First-principles data

When a surface Pd atom (bonded to 9 Pd, and to O of the adsorbate; 0.1 Å above the adsorbate-free surface's top heavy atom; one of 3 alike) beside intact adsorbed RuO4 on Pd(111) (clean surface) (adsorption density 0.95 nm⁻²) is calculated with PBEsol ΔSCF on r2SCAN+rVV10 geometries (remark: its lab check passed, but had no case like this), the core-level Pd 3d5/2 binding energy (from the Fermi level, calibrated to one measured line) is 335.34 eV and the core-level Pd 3d5/2 binding-energy shift (relative to the substrate's own line) is 0.25 eV.